Computed values

Q: What does Boltzmann equation in PBEsol give for SiO2 (I-42d) (temperature: 600)?
A: The isotropic average of κ_ph at T = 600 K from the Peierls-Boltzmann equation at the PBEsol level is 4.06 W m-1 K-1, the smallest principal value of the PBEsol BTE lattice thermal conductivity tensor at 600 K is 4.05 W m-1 K-1, the κ_L,max/κ_L,min at 600 K from the PBEsol phonon BTE is 1.00, the phonon ⟨Γ/ω⟩ at 600 K (PBEsol, BTE) is 6.80 % and the fraction of lattice thermal conductivity due to wave-like tunneling at 600 K from the Boltzmann transport equation with PBEsol is 19.00 %.